Relaxed structures from a DFT study of Ti at the coincidence interface of Rh(111) with N-terminated WC-type TaN(0001)

They can include metastable forms and reference structures, such as a clean host or a free molecule. Learned potentials proposed many of the starting structures, and made any amorphous part.

A slab (N52Rh95Ta39Ti), relaxed in r2SCAN with the first 42 atoms held:
187
Lattice="10.7495 0 0 -5.3747 9.3093 0 0 0 33.78" pbc="T T F"
Ta 4.554 0.231 13.391
Ta 7.436 0.96 13.391
Ta -0.397 1.681 13.361
Ta 2.486 2.393 13.37
Ta 5.363 3.092 13.391
Ta 8.27 3.801 13.37
Ta 0.41 4.53 13.402
Ta 3.281 5.257 13.361
Ta 6.184 5.95 13.358
Ta -1.655 6.654 13.361
Ta 1.222 7.397 13.37
Ta 4.126 8.129 13.358
Ta -3.707 8.822 13.358
N 9.144 0.483 14.499
N 1.273 1.152 14.492
N 4.922 4.809 14.499
N -2.947 5.472 14.492
N 2.904 6.967 14.492
N 5.784 7.633 14.461
N -2.088 8.299 14.499
N 4.104 1.91 14.599
N 7.043 2.641 14.599
N -0.821 3.291 14.59
N 2.099 4.084 14.59
N -0.048 6.216 14.59
N 0.832 9.04 14.599
Rh 7.085 0.591 16.331
Rh 4.41 0.719 16.331
Rh 3.083 2.949 16.259
Rh 5.859 2.972 16.331
Rh 8.452 3.007 16.259
Rh 0.443 7.636 16.259
Rh 9.723 0.604 16.385
Rh 1.655 0.696 16.383
Rh 0.285 2.982 16.377
Rh 1.813 5.197 16.377
Rh 4.528 5.25 16.385
Rh -0.869 5.412 16.377
Rh 7.215 5.369 16.383
Rh 3.107 7.526 16.383
Rh 5.784 7.633 16.429
Rh -2.273 7.738 16.385
N 9.09 0.481 6.505
N 1.235 1.196 6.504
N 4.129 1.912 6.511
N 7.023 2.629 6.511
N -0.832 3.346 6.509
N 2.061 4.06 6.51
N 4.956 4.776 6.506
N -2.9 5.493 6.504
N -0.004 6.209 6.51
N 2.889 6.925 6.504
N 5.783 7.641 6.498
N -2.072 8.358 6.506
N 0.822 9.074 6.511
Ta 4.544 0.234 7.522
Ta 7.437 0.954 7.522
Ta -0.419 1.67 7.516
Ta 2.474 2.383 7.519
Ta 5.368 3.099 7.522
Ta 8.264 3.819 7.519
Ta 0.408 4.532 7.525
Ta 3.301 5.247 7.516
Ta 6.196 5.965 7.51
Ta -1.657 6.68 7.516
Ta 1.237 7.396 7.519
Ta 4.13 8.114 7.51
Ta -3.726 8.829 7.51
N 9.09 0.477 9.094
N 1.241 1.191 9.092
N 4.134 1.903 9.101
N 7.023 2.618 9.101
N -0.828 3.338 9.1
N 2.061 4.053 9.1
N 4.954 4.764 9.094
N -2.897 5.48 9.092
N -0.003 6.197 9.1
N 2.886 6.918 9.092
N 5.785 7.632 9.086
N -2.065 8.348 9.094
N 0.822 9.067 9.101
Ta 4.545 0.234 10.485
Ta 7.437 0.95 10.485
Ta -0.413 1.668 10.475
Ta 2.48 2.384 10.48
Ta 5.371 3.097 10.485
Ta 8.266 3.811 10.48
Ta 0.41 4.53 10.49
Ta 3.3 5.248 10.476
Ta 6.196 5.959 10.468
Ta -1.657 6.674 10.476
Ta 1.233 7.396 10.48
Ta 4.128 8.114 10.468
Ta -3.721 8.827 10.468
N 9.09 0.48 11.883
N 1.254 1.194 11.875
N 4.136 1.909 11.909
N 7.026 2.614 11.909
N -0.822 3.335 11.898
N 2.06 4.061 11.899
N 4.952 4.764 11.883
N -2.901 5.467 11.875
N -0.01 6.194 11.899
N 2.876 6.93 11.875
N 5.784 7.633 11.864
N -2.064 8.347 11.883
N 0.817 9.068 11.909
Rh -0.957 2.2 18.548
Rh 1.728 2.213 18.538
Rh 4.439 2.219 18.527
Rh 7.144 2.201 18.528
Rh -2.255 4.553 18.544
Rh 1.76 6.833 18.542
Rh 0.401 9.175 18.527
Rh 0.411 4.532 18.564
Rh 3.114 4.514 18.553
Rh 5.816 4.531 18.558
Rh 4.452 6.844 18.567
Rh -3.612 6.879 18.568
Rh -0.926 6.885 18.552
Rh -4.983 9.185 18.574
Rh -2.289 9.215 18.553
Rh 3.081 9.159 18.553
Rh 0.406 1.432 20.744
Rh 3.111 1.435 20.721
Rh 5.787 1.431 20.734
Rh 8.459 1.442 20.715
Rh 1.752 3.749 20.735
Rh -0.937 3.761 20.735
Rh 4.441 3.75 20.736
Rh 7.127 3.757 20.742
Rh -2.272 6.091 20.742
Rh 0.419 6.086 20.734
Rh 3.101 6.082 20.742
Rh 5.789 6.072 20.735
Rh -0.926 8.417 20.734
Rh 1.757 8.417 20.74
Rh -3.618 8.42 20.755
Rh 4.44 8.416 20.755
Rh 1.749 0.657 22.95
Rh 4.438 0.658 22.944
Rh 7.133 0.655 22.945
Rh 9.827 0.653 22.95
Rh 3.099 2.985 22.945
Rh 5.79 2.984 22.945
Rh 8.48 2.979 22.945
Rh 4.445 5.316 22.945
Rh 7.133 5.314 22.949
Rh -2.285 7.643 22.946
Rh 0.409 7.642 22.947
Rh 3.107 7.643 22.947
Rh 0.414 2.975 22.951
Rh -0.933 5.308 22.953
Rh 1.757 5.31 22.953
Rh 5.788 7.647 22.953
Rh -0.922 2.19 25.123
Rh 1.749 2.193 25.126
Rh 4.441 2.209 25.12
Rh 7.134 2.206 25.12
Rh -2.277 4.534 25.12
Rh 0.411 4.531 25.123
Rh 3.101 4.536 25.119
Rh 5.786 4.538 25.12
Rh -3.631 6.88 25.126
Rh -0.939 6.868 25.12
Rh 1.758 6.868 25.12
Rh 4.451 6.881 25.122
Rh -2.296 9.195 25.123
Rh 0.409 9.194 25.119
Rh 3.117 9.193 25.122
Ti -4.963 9.193 25.208
Rh 0.414 1.426 27.283
Rh 3.091 1.429 27.273
Rh 5.79 1.43 27.264
Rh 8.487 1.429 27.273
Rh -0.933 3.769 27.27
Rh 1.76 3.768 27.27
Rh 4.441 3.763 27.263
Rh 7.138 3.763 27.264
Rh -2.269 6.083 27.268
Rh 0.415 6.088 27.266
Rh 3.099 6.083 27.268
Rh 5.789 6.101 27.273
Rh -3.623 8.418 27.283
Rh -0.921 8.415 27.267
Rh 1.752 8.414 27.268
Rh 4.453 8.42 27.281

A slab (N52Rh95Ta39Ti), relaxed in r2SCAN with the first 42 atoms held:
187
Lattice="10.7495 0 0 -5.3747 9.3093 0 0 0 33.78" pbc="T T F"
Ta 4.554 0.231 13.391
Ta 7.436 0.96 13.391
Ta -0.397 1.681 13.361
Ta 2.486 2.393 13.37
Ta 5.363 3.092 13.391
Ta 8.27 3.801 13.37
Ta 0.41 4.53 13.402
Ta 3.281 5.257 13.361
Ta 6.184 5.95 13.358
Ta -1.655 6.654 13.361
Ta 1.222 7.397 13.37
Ta 4.126 8.129 13.358
Ta -3.707 8.822 13.358
N 9.144 0.483 14.499
N 1.273 1.152 14.492
N 4.922 4.809 14.499
N -2.947 5.472 14.492
N 2.904 6.967 14.492
N 5.784 7.633 14.461
N -2.088 8.299 14.499
N 4.104 1.91 14.599
N 7.043 2.641 14.599
N -0.821 3.291 14.59
N 2.099 4.084 14.59
N -0.048 6.216 14.59
N 0.832 9.04 14.599
Rh 7.085 0.591 16.331
Rh 4.41 0.719 16.331
Rh 3.083 2.949 16.259
Rh 5.859 2.972 16.331
Rh 8.452 3.007 16.259
Rh 0.443 7.636 16.259
Rh 9.723 0.604 16.385
Rh 1.655 0.696 16.383
Rh 0.285 2.982 16.377
Rh 1.813 5.197 16.377
Rh 4.528 5.25 16.385
Rh -0.869 5.412 16.377
Rh 7.215 5.369 16.383
Rh 3.107 7.526 16.383
Rh 5.784 7.633 16.429
Rh -2.273 7.738 16.385
N 9.09 0.481 6.507
N 1.235 1.196 6.505
N 4.129 1.912 6.512
N 7.023 2.629 6.512
N -0.833 3.346 6.511
N 2.061 4.06 6.511
N 4.956 4.776 6.507
N -2.9 5.493 6.505
N -0.004 6.209 6.511
N 2.889 6.925 6.505
N 5.783 7.641 6.5
N -2.072 8.357 6.507
N 0.822 9.074 6.512
Ta 4.544 0.234 7.523
Ta 7.437 0.954 7.523
Ta -0.419 1.67 7.517
Ta 2.474 2.383 7.52
Ta 5.368 3.099 7.523
Ta 8.264 3.819 7.52
Ta 0.408 4.532 7.526
Ta 3.301 5.247 7.517
Ta 6.196 5.965 7.511
Ta -1.657 6.68 7.517
Ta 1.237 7.396 7.52
Ta 4.129 8.114 7.511
Ta -3.725 8.829 7.511
N 9.09 0.477 9.094
N 1.241 1.191 9.093
N 4.134 1.903 9.101
N 7.023 2.618 9.101
N -0.828 3.338 9.1
N 2.061 4.053 9.1
N 4.954 4.764 9.094
N -2.897 5.48 9.093
N -0.003 6.197 9.1
N 2.886 6.918 9.093
N 5.785 7.633 9.087
N -2.065 8.348 9.094
N 0.822 9.067 9.101
Ta 4.545 0.234 10.485
Ta 7.437 0.951 10.485
Ta -0.413 1.668 10.476
Ta 2.48 2.384 10.481
Ta 5.371 3.097 10.485
Ta 8.266 3.811 10.48
Ta 0.41 4.53 10.491
Ta 3.3 5.248 10.476
Ta 6.196 5.959 10.469
Ta -1.657 6.674 10.476
Ta 1.233 7.396 10.481
Ta 4.129 8.114 10.469
Ta -3.721 8.827 10.469
N 9.09 0.48 11.883
N 1.254 1.194 11.876
N 4.136 1.909 11.909
N 7.026 2.615 11.909
N -0.822 3.335 11.899
N 2.061 4.061 11.899
N 4.952 4.764 11.883
N -2.901 5.467 11.876
N -0.01 6.194 11.899
N 2.876 6.93 11.876
N 5.784 7.633 11.864
N -2.064 8.347 11.883
N 0.817 9.068 11.909
Rh 1.728 2.213 18.543
Rh 4.436 2.219 18.526
Rh 7.14 2.2 18.543
Rh -2.257 4.552 18.543
Rh 1.76 6.834 18.543
Rh 0.399 9.177 18.526
Rh -0.959 2.199 18.551
Rh 0.41 4.532 18.564
Rh 3.115 4.514 18.552
Rh 5.815 4.53 18.558
Rh 4.453 6.843 18.571
Rh -3.614 6.878 18.571
Rh -0.927 6.885 18.551
Rh -4.983 9.184 18.571
Rh -2.292 9.215 18.558
Rh 3.08 9.161 18.557
Rh 0.409 1.433 20.741
Rh 3.097 1.43 20.739
Rh 5.783 1.429 20.733
Rh 8.467 1.436 20.734
Rh -0.936 3.764 20.733
Rh 1.751 3.752 20.735
Rh 4.437 3.75 20.732
Rh 7.126 3.755 20.74
Rh -2.27 6.091 20.741
Rh 0.418 6.085 20.735
Rh 3.097 6.079 20.742
Rh -0.927 8.413 20.733
Rh 1.754 8.413 20.738
Rh 5.786 6.083 20.752
Rh -3.617 8.417 20.761
Rh 4.438 8.411 20.753
Rh 4.454 0.665 22.916
Rh 7.128 0.654 22.945
Rh 9.805 0.665 22.919
Rh 3.1 2.983 22.948
Rh 5.788 2.984 22.946
Rh 8.476 2.982 22.946
Rh 4.446 5.314 22.948
Rh 7.134 5.295 22.919
Rh 0.405 7.639 22.948
Rh 3.101 7.639 22.949
Rh 1.754 0.657 22.954
Rh 0.412 2.981 22.954
Rh -0.935 5.311 22.953
Rh 1.754 5.311 22.955
Rh -2.278 7.639 22.952
Rh 5.789 7.639 22.956
Rh -0.935 2.2 25.117
Rh 1.757 2.204 25.133
Rh 4.444 2.201 25.116
Rh 7.128 2.207 25.14
Rh -2.285 4.537 25.118
Rh 0.405 4.533 25.132
Rh 3.105 4.533 25.13
Rh 5.794 4.538 25.115
Rh -0.94 6.867 25.132
Rh 1.752 6.872 25.13
Rh 4.447 6.868 25.131
Rh 0.401 9.197 25.116
Rh 3.103 9.197 25.117
Rh -3.62 6.883 25.169
Rh -4.946 9.183 25.17
Rh -2.292 9.182 25.169
Rh 0.423 1.447 27.286
Rh 3.089 1.444 27.288
Rh 5.775 1.425 27.277
Rh 8.488 1.428 27.277
Rh -0.934 3.76 27.293
Rh 1.756 3.758 27.283
Rh 4.446 3.76 27.29
Rh 7.133 3.776 27.278
Rh -2.26 6.091 27.286
Rh 0.411 6.088 27.283
Rh 3.105 6.091 27.282
Rh 5.775 6.093 27.284
Ti -3.619 8.416 27.276
Rh -0.926 8.4 27.284
Rh 1.757 8.417 27.292
Rh 4.441 8.401 27.285

A slab (N52Rh95Ta39Ti), relaxed in r2SCAN with the first 42 atoms held:
187
Lattice="10.7495 0 0 -5.3747 9.3093 0 0 0 33.78" pbc="T T F"
Ta 4.554 0.231 13.391
Ta 7.436 0.96 13.391
Ta -0.397 1.681 13.361
Ta 2.486 2.393 13.37
Ta 5.363 3.092 13.391
Ta 8.27 3.801 13.37
Ta 0.41 4.53 13.402
Ta 3.281 5.257 13.361
Ta 6.184 5.95 13.358
Ta -1.655 6.654 13.361
Ta 1.222 7.397 13.37
Ta 4.126 8.129 13.358
Ta -3.707 8.822 13.358
N 9.144 0.483 14.499
N 1.273 1.152 14.492
N 4.922 4.809 14.499
N -2.947 5.472 14.492
N 2.904 6.967 14.492
N 5.784 7.633 14.461
N -2.088 8.299 14.499
N 4.104 1.91 14.599
N 7.043 2.641 14.599
N -0.821 3.291 14.59
N 2.099 4.084 14.59
N -0.048 6.216 14.59
N 0.832 9.04 14.599
Rh 7.085 0.591 16.331
Rh 4.41 0.719 16.331
Rh 3.083 2.949 16.259
Rh 5.859 2.972 16.331
Rh 8.452 3.007 16.259
Rh 0.443 7.636 16.259
Rh 9.723 0.604 16.385
Rh 1.655 0.696 16.383
Rh 0.285 2.982 16.377
Rh 1.813 5.197 16.377
Rh 4.528 5.25 16.385
Rh -0.869 5.412 16.377
Rh 7.215 5.369 16.383
Rh 3.107 7.526 16.383
Rh 5.784 7.633 16.429
Rh -2.273 7.738 16.385
Ti 1.647 5.724 5.421
N 2.037 4.167 6.37
N 0.105 6.167 6.37
N 2.803 6.841 6.366
N 9.058 0.443 6.475
N 1.237 1.215 6.487
N 4.12 1.952 6.482
N 7.025 2.626 6.492
N -0.828 3.324 6.516
N 4.968 4.782 6.514
N -2.853 5.479 6.473
N 5.761 7.629 6.482
N -2.054 8.336 6.49
N 0.807 9.074 6.518
Ta 4.505 0.255 7.491
Ta 7.449 0.952 7.506
Ta -0.419 1.623 7.481
Ta 5.362 3.088 7.51
Ta 8.26 3.83 7.506
Ta 6.237 5.986 7.474
Ta -3.724 8.83 7.489
Ta 2.458 2.41 7.561
Ta 0.348 4.469 7.609
Ta 3.388 5.224 7.603
Ta -1.618 6.681 7.559
Ta 1.213 7.482 7.606
Ta 4.114 8.08 7.553
N 9.105 0.468 9.082
N 1.252 1.194 9.09
N 4.119 1.896 9.09
N 7.023 2.618 9.093
N -0.831 3.347 9.123
N 2.06 4.052 9.072
N 4.947 4.757 9.119
N -2.897 5.496 9.08
N -0.004 6.202 9.073
N 2.891 6.918 9.066
N 5.775 7.642 9.084
N -2.067 8.338 9.092
N 0.83 9.065 9.124
Ta 4.544 0.232 10.48
Ta 7.44 0.952 10.482
Ta -0.411 1.667 10.47
Ta 2.479 2.381 10.477
Ta 5.371 3.094 10.483
Ta 8.263 3.812 10.478
Ta 0.408 4.531 10.497
Ta 3.3 5.247 10.484
Ta 6.195 5.961 10.463
Ta -1.66 6.676 10.473
Ta 1.235 7.397 10.488
Ta 4.132 8.115 10.466
Ta -3.721 8.827 10.462
N 9.091 0.479 11.88
N 1.253 1.195 11.873
N 4.135 1.909 11.907
N 7.026 2.614 11.907
N -0.825 3.333 11.898
N 2.06 4.061 11.901
N 4.955 4.763 11.882
N -2.901 5.467 11.873
N -0.01 6.194 11.9
N 2.877 6.93 11.878
N 5.785 7.632 11.862
N -2.063 8.348 11.88
N 0.817 9.071 11.908
Rh 1.727 2.21 18.541
Rh 4.437 2.217 18.527
Rh 7.139 2.199 18.541
Rh -2.259 4.548 18.544
Rh 1.759 6.831 18.541
Rh 0.399 9.175 18.528
Rh -0.961 2.197 18.553
Rh 0.409 4.53 18.562
Rh 3.114 4.511 18.552
Rh 5.815 4.527 18.559
Rh 4.451 6.841 18.569
Rh -3.615 6.875 18.57
Rh -0.928 6.882 18.551
Rh -4.985 9.182 18.569
Rh -2.292 9.213 18.556
Rh 3.078 9.159 18.558
Rh 0.405 1.428 20.739
Rh 3.096 1.425 20.737
Rh 5.778 1.422 20.741
Rh 8.468 1.43 20.741
Rh 1.749 3.747 20.733
Rh 4.438 3.745 20.732
Rh -0.939 3.758 20.733
Rh 7.124 3.755 20.748
Rh -2.273 6.087 20.739
Rh 0.415 6.082 20.733
Rh 3.097 6.075 20.739
Rh -0.929 8.41 20.731
Rh 1.752 8.411 20.738
Rh 5.786 6.079 20.75
Rh -3.619 8.413 20.757
Rh 4.437 8.408 20.75
Rh 4.438 0.652 22.936
Rh 9.814 0.652 22.936
Rh 0.411 2.977 22.947
Rh 3.096 2.979 22.94
Rh -0.935 5.305 22.947
Rh 1.75 5.305 22.946
Rh 4.441 5.308 22.941
Rh 7.131 5.303 22.938
Rh -2.284 7.634 22.948
Rh 0.403 7.631 22.94
Rh 3.097 7.631 22.942
Rh 1.751 0.648 22.95
Rh 7.125 0.645 22.951
Rh 5.782 2.98 22.951
Rh 8.476 2.978 22.952
Rh 5.788 7.635 22.952
Rh -0.935 2.193 25.115
Rh 1.753 2.189 25.123
Rh 4.437 2.195 25.114
Rh 7.125 2.2 25.12
Rh -2.287 4.533 25.115
Rh 0.407 4.53 25.119
Rh 3.096 4.529 25.116
Rh 5.787 4.533 25.113
Rh -0.95 6.864 25.122
Rh 1.748 6.858 25.117
Rh 4.449 6.864 25.121
Rh 0.396 9.186 25.114
Rh 3.1 9.186 25.114
Rh -3.623 6.888 25.168
Rh -4.939 9.169 25.167
Rh -2.307 9.168 25.169
Rh 5.78 1.423 27.27
Rh 8.475 1.425 27.268
Rh 0.395 1.454 27.253
Rh 3.111 1.456 27.254
Rh -0.935 3.754 27.273
Rh 1.752 3.753 27.276
Rh 4.44 3.753 27.271
Rh 7.128 3.757 27.27
Rh -2.262 6.053 27.253
Rh 0.41 6.079 27.276
Rh 3.098 6.081 27.274
Rh 5.767 6.054 27.252
Rh -0.901 8.405 27.252
Rh 1.754 8.406 27.271
Rh 4.409 8.407 27.252
